DFT results

formula	symmetry	case	method	remark	result
KMg₂Cd₂As₃(112̄0) surface	R3̄m	8.8 Å thick film	SOGGA	doubtful: it includes the strain energy of another functional's geometry	surface energy 0.52 J m⁻²
Ag₂Cr₂TiSe₆	P3̄1m	-	PBEsol+DMFT	-	largest lasting magnetic moment of any d shell in the paramagnetic regime 3.184 Bohr magnetons; maximum instantaneous local moment of a d shell 3.413 Bohr magnetons
NaGeP(101̄0) surface	P6₃mc	12.5 Å thick film	DFT (LDA)	-	VBM depth below vacuum 3.91 eV
NiCu₆Zn	P4/mmm	silver incorporated on the copper sublattice (site 1 of 2), sublattice concentration 1/24	DFT (r2SCAN)	-	energy of substitution 0.57 eV